{"formula": "bare TiN(100) slab", "case": "reaction Ru(C6H6)(chd) → Ru(chd)* + C6H6* (Ru(C6H6)(chd) = (benzene)(1,3-cyclohexadiene)ruthenium) at a full inhibitor layer of bis(dimethylamino)dimethylsilane (bound by SiMe2(NMe2)2 → SiC4H12N* + C2H6N*; 1.1 per nm²), less one molecule per cell,, slab cell with a surface area of 1.78 nm²", "xc": "optB88-vdW//r2SCAN+rVV10", "remark": "not checked against measurements", "energy of the adsorbed products relative to the separated reactants [eV]": -2.08}
{"formula": "Al2O3 (amorphous) between the (110) faces of two tungsten electrodes", "case": "Al atom (bonded to 2 O at 1.80 to 1.85 Å, 3 W at 2.61 to 3.24 Å and 1 Al at 2.81 Å; 2.1 Å into the amorphous Al2O3 from the electrode's outer plane) in a stack", "xc": "PBEsol ΔSCF on r2SCAN geometries", "remark": "atoms' shifts narrowly missed their lab check; one small model of the interface; the stack has a lower, rebuilt form; the shift's zero is unsure by a few tenths of an eV; the frozen core made Al's shifts 12% off in test molecules", "Al 2p peak shift toward higher binding energy from the average position in a-Al2O3 at 3 to 5.5 Å from the metal surface [eV]": -2.03, "Al 2p core-level shift in the initial-state approximation with respect to the mean line in the amorphous Al2O3 between 3 and 5.5 Å from the metal [eV]": -0.86, "final-state (relaxation) component of the Al 2p chemical shift referenced to the mean peak position in amorphous Al2O3 at 3 to 5.5 Å from the metal [eV]": -1.17}
{"formula": "amorphous InGaZnO4 (cooled at 270 K/ps)", "case": "In atom (bonded to 6 O; 3.93 Å from the defect) at an O vacancy holding one H (charge +1; as H on metal; the missing O was bonded to 1 In and 2 Zn; nearest metals Zn at 1.8 Å, In at 2.2 Å, Zn at 2.3 Å, In at 2.8 Å and Ga at 3.1 Å)", "xc": "r2SCAN", "remark": "not checked against measurements; a learned potential made the glass; includes a lasting rearrangement of the glass; without the cell's charged background, about 0.2 eV higher per unit of positive charge; with the core hole its sign may differ", "initial-state In 1s core-level binding energy shift relative to the In average in the defect-free film [eV]": -0.42, "In 1s BE shift (initial state only, same atom, defective minus pristine) [eV]": -0.44}
{"formula": "MoCl5 + H2O2 → Mo(OOH)Cl4 + HCl (gas-phase protonolysis)", "xc": "ωB97X-D3(BJ)", "length of the reacting Mo–Cl bond in the first reactant [angstrom]": 2.28, "Mayer bond order of the first reactant's reacting molybdenum–chlorine bond": 1.13, "Hirshfeld atomic charge on molybdenum in reactant 1 [e]": 0.65, "bond distance d(H–O) (reactant 2, reacting bond) [angstrom]": 0.97, "Mayer bond order of the reacting H-O bond in the second reactant": 0.98}
{"formula": "rutile TiO2", "case": "(001) film at -2% biaxial strain, space group P42/mnm, the ideal rutile cell's axes a ≤ b", "xc": "PBEsol", "remark": "the same calculation in r2SCAN+rVV10 missed its lab check; r2SCAN+rVV10 missed a lab check of how strain shifts anatase's soft mode; undoped rutile TiO2 comes out much too soft", "soft-mode frequency (E ∥ a) [cm-1]": 123, "ω_soft (E ∥ b) [cm-1]": 123, "wavenumber of the soft transverse optical phonon polarised along c [cm-1]": 104, "soft-mode fraction of the ionic dielectric constant along a": 0.97, "soft-mode fraction of the ionic dielectric tensor component ε_ion,bb": 0.97, "soft-mode fraction of the ionic dielectric tensor component ε_ion,cc": 1}
{"formula": "the gas-phase reaction SnF2Cl2 → SnF2Cl + Cl", "xc": "a collision-limit estimate on CCSD(T)//PBE0-D3(BJ)", "remark": "not checked against measurements", "log₁₀ of the upper-bound high-pressure-limit rate coefficient in s⁻¹ at 200 °C": -21.3, "log₁₀ of the upper-bound high-pressure-limit rate coefficient in s⁻¹ at 300 °C": -14.6, "log₁₀ of the upper-bound high-pressure-limit rate coefficient in s⁻¹ at 400 °C": -9.8}
{"formula": "hydroxylated monoclinic HfO2(-111), with 2.3 terminal OH and 2.3 bridging OH per nm²", "case": "surface O atom (bonded to 2 H and Hf; donating an H bond to Cl; 0.2 Å above the adsorbate-free surface's top heavy atom) beside reacted Si2Cl6 (split into Cl5Si2 (on Hf and O) and Cl (on Hf)), coverage 0.76 per nm²", "xc": "r2SCAN ΔSCF on r2SCAN+rVV10 geometries", "remark": "its lab check passed, but had no case like this; other products may be lower", "oxygen 1s ionisation energy referred to the adsorbate-free surface's vacuum level after calibration against a single measured line [eV]": 539.14, "ΔBE(O 1s) vs. the substrate peak [eV]": 3.94, "initial-state part of BE(O 1s) − BE(substrate O 1s) [eV]": 2.13, "final-state component of the O 1s CLS (referenced to the substrate line) [eV]": 1.81}
{"formula": "amorphous In-Ga-Zn-O (In:Ga:Zn = 2:1:1)", "case": "O atom (bonded to 3 In and 1 Ga at 1.84 to 2.53 Å), pristine structure from quench run 6", "xc": "LAK on r2SCAN geometries", "remark": "such values missed their lab check; a learned potential made the glass", "¹⁷O QCC (C_Q) [MHz]": 3.33}
{"formula": "AlN", "case": "Ta_Al center, in the q = +2 charge state", "xc": "HSE06", "Ta-N bond length (3 nearest N atoms) [angstrom]": 1.93, "longitudinal force constant Φ_L(Ta–N) for the 3 N atoms nearest to Ta [eV/Å²]": 21.2, "Ta–N distance (4th nearest N atom) [angstrom]": 1.95, "bond-stretching force constant k between Ta and its 4th closest N atom [eV/Å²]": 18.7}
{"formula": "diamond-cubic Ge", "sg": "Fd-3m", "case": "vacancy of Ge next to a vacancy of Ge, at the measured lattice, charge -2, spin 1, about C2h symmetry, nucleus: Ge with 4 Ge at 2.45 to 2.49 Å, 4.41 Å from the atom with the most spin, mean of 2 alike", "xc": "HSE06", "remark": "the ground state is unsure; probably depends on the cell's size; the isotropic part lacks core polarization", "⁷³Ge hyperfine principal value A_1 (ordered by increasing magnitude) [MHz]": -5.17, "principal HFCC A(⁷³Ge), intermediate in magnitude [MHz]": -5.37, "germanium-73 hyperfine interaction along the principal axis of strongest coupling [MHz]": -5.90}
{"formula": "amorphous In-Ga-Zn-O (In:Ga:Zn = 3:1:1)", "case": "O atom (bonded to 1 In and 3 Zn; 2.96 Å from the defect) at an O vacancy holding one H (charge -1; as H on metal; the missing O was bonded to 2 In and 1 Zn; nearest metals In at 1.6 Å, In at 2.1 Å, In at 2.2 Å, Zn at 2.6 Å and Zn at 3.1 Å)", "xc": "LAK on r2SCAN geometries", "remark": "such values missed their lab check; a learned potential made the glass; it may ionize in a larger cell; metals trap two of the electrons, and in HSE06 such forms are almost never as stable as charge +1", "¹⁷O QCC (C_Q) [MHz]": -3.29}
{"formula": "R-stacked bilayer of trigonal prismatic MoS2 with the top-layer anions directly above the bottom-layer metal atoms", "case": "vertical pressure P_z = 0.5 GPa, site labels in bottom-up order, uppercase anions", "xc": "HSE06 on r2SCAN+rVV10 geometries", "remark": "not checked against measurements", "zone-center VBM energy with the top-side vacuum level set to zero [eV]": -5.942, "fraction of the VBM probability density in layer 1 from the bottom [%]": 47, "fraction of the VBM probability density in layer 2 from the bottom [%]": 53, "CBM energy at the K point referenced to the top-surface vacuum level [eV]": -4.280, "layer 1 contribution to the CBM (layers counted from the bottom) [%]": 100, "layer 2 contribution to the CBM (layers counted from the bottom) [%]": 0.00}
{"formula": "Si-rich a-SiN:H with 13 at.% H (Si52N56H16 model)", "case": "reaction Si-Si + HF → Si-F + H-Si of one molecule with one Si-Si bond, at one 2.33 Å bond picked as typical, with the attacked Si bonded to 3 N and 1 Si, and the leaving Si to 2 N and 2 Si at angles of 102°, 111° and 134° to the bond, at the transition state", "xc": "r2SCAN+rVV10", "remark": "the glass is a bond-switching model; other bonds change too", "Bader charge on Si at the site of attack [e]": 2.64, "leaving Si Bader charge [e]": 1.83, "partial charge (Bader) on the molecule's F [e]": -0.74, "QTAIM charge of the transferred H atom [e]": -0.65}
{"formula": "the reaction SiH3SiH2* → SiH3* + SiH2* on Si-terminated NbSi2(10-12)", "xc": "r2SCAN+rVV10//rev-vdW-DF2", "remark": "the same calculation in rev-vdW-DF2 missed its lab check; the surface itself rearranges; the barrier may be far too high, as the path may not begin at the reactant's lowest pose", "intrinsic activation energy of the surface step, from the adsorbed reactant [eV]": 0.93}
{"formula": "intrinsic fault in the (111) stacking of a random fcc Cu0.917Ni0.083 alloy", "case": "solute atoms not allowed to segregate", "xc": "r2SCAN", "remark": "rough", "increase in separation across the fault, along the fault normal [angstrom]": 0.02}
{"formula": "a-GaZnO (Ga:Zn = 1:2)", "case": "Zn atom (bonded to 3 O and 1 H; to 4 O without the defect; 1.71 Å from the defect) at an O vacancy holding one H (charge +1; as H on metal; the missing O was bonded to 1 Ga and 3 Zn; nearest metals Ga at 1.8 Å, Zn at 1.9 Å, Zn at 2.4 Å, Zn at 3.0 Å and Zn at 3.2 Å)", "xc": "LAK on r2SCAN geometries", "remark": "such values missed their lab check; a learned potential made the glass", "⁶⁷Zn quadrupolar coupling constant C_Q [MHz]": -31.8}
{"formula": "bare (0001) face of ruthenium", "case": "reaction [C6H6N]* + Ru(PhEt)(Et-chd) → [C6H6N]Ru(PhEt)* + Et-chd (Ru(PhEt)(Et-chd) = (1-ethyl-1,4-cyclohexadiene)(ethylbenzene)ruthenium) at a full inhibitor layer of aniline (bound by aniline → C6H6N* + ½ H2; 1.9 per nm²), slab cell with a surface area of 1.57 nm²", "xc": "optB88-vdW//r2SCAN+rVV10", "remark": "not checked against measurements; a spectator ligand has slipped on or left its metal", "overall reaction energy, separated reactants to separated products [eV]": -0.67}
{"formula": "the aqueous cleavage of the Si-H bond of SiH-H on an edge of a ten-atom cage cut from silicon and capped with H, as on a (100) face (a cluster model of silicon) by HF2⁻", "case": "3 further explicit waters, etchant at 1 mol/L, associative path", "xc": "PBE0-D3(BJ)/SMD//B3LYP-D4", "remark": "this method missed its lab check; a structure keeps a stray imaginary mode; the vibrations don't confirm a saddle; B3LYP-D4 and ωB97M-V disagree, so the saddle may be misplaced", "maximum Gibbs energy rise from the reactants or any minimum to a later transition state at 25 °C [kJ mol⁻¹]": 112.6, "log10 of the Eyring rate constant per bond (s⁻¹) at 25 °C and 1 M etchant": -6.9}
{"formula": "beta-Si3N4", "case": "Sn_Si center, total spin moment of 1 μB in the -1 charge state and 0 μB in the -2 charge state", "xc": "r2SCAN", "remark": "one charge is never the lowest (negative U); it has rearranged away from the named sites; this method missed its lab check", "E(-2/-1) - E_VBM [eV]": 2.63, "E_CBM - E(-2/-1) [eV]": 2.36}
{"formula": "bare (0001) face of cobalt", "case": "reaction [C2H3O2]* + Ru(EtCp)2 → EtCp* + [C2H3O2]Ru(EtCp)* (Ru(EtCp)2 = bis(ethylcyclopentadienyl)ruthenium) at a full inhibitor layer of acetic acid (bound by AcOH → C2H3O2* + ½ H2; 6.8 per nm²), 1.47 nm² slab cell, gas phase at 10 Pa", "xc": "transition-state theory on optB88-vdW//r2SCAN+rVV10", "remark": "not checked against measurements; a surface atom is drawn up, over an unknown barrier; from a constrained structure, not a true saddle; the final products' energy is unknown; with estimated vibrations", "log10 of the site-normalised net rate (s⁻¹) at 150 °C, parallel reactions not considered": -64.2, "log10 of the site-normalised net rate (s⁻¹) at 250 °C, parallel reactions not considered": -52.2, "log10 of the site-normalised net rate (s⁻¹) at 350 °C, parallel reactions not considered": -44.0}
{"formula": "substitutional N on the O site in amorphous Ga-Zn-O (Ga:Zn = 1:5)", "case": "O site with Ga–O = 1.84 Å and Zn–O = 1.96, 2.06, 2.15 Å before defect formation", "xc": "r2SCAN", "remark": "a learned potential made the glass; not checked against measurements, and a related check on crystals missed; the RPA puts such levels lower in energy; one site in one model", "E_CBM - E(-1/+1) [eV]": 1.21}
{"formula": "hydroxylated α-Al2O3(0001) surface (15.3 bridging OH nm⁻²)", "case": "reaction O-H* + Ta(NMe2)5 → O-Ta(NMe2)4* + HNMe2 (first ligand exchange), lateral cell area of 1.37 nm²", "xc": "HSE06-D3(BJ)//r2SCAN+rVV10", "remark": "not checked against measurements", "energy of adsorption before reaction, with negative values for bound states [eV]": -1.04, "reaction energy ΔE, separated reactants → separated products, at the most favorable site found [eV]": -1.15, "energy of reaction from isolated reactants to adsorbed products, before any product desorbs [eV]": 0.23}
{"formula": "adsorbate-free W (110) facet", "case": "O atom (in MoO2; bonded to Mo, and to 3 W of the surface; one of 2 alike) of the adsorbed product of the step MoO2Cl* → MoO2* + Cl* (earlier: MoO2Cl2 dissociates at its bond to Cl), surface coverage 0.88 nm⁻²", "xc": "PBEsol ΔSCF on r2SCAN+rVV10 geometries", "remark": "its lab check passed, but had no case like this; the product may have lower forms", "O 1s core-level binding energy relative to E_F (calibrated against one experimental peak) [eV]": 531.18}
{"formula": "TiSi", "sg": "Pnma, No. 62", "case": "random vacancies on the Si sublattice, concentration 24% on the silicon sublattice, 12.0 per 100 sites overall", "xc": "PBEsol", "remark": "the lattice partly rebuilt itself on relaxing; a cell changed shape, which a film might not allow; not fully relaxed", "DOS at E_F [states/(eV atom)]": 0.85}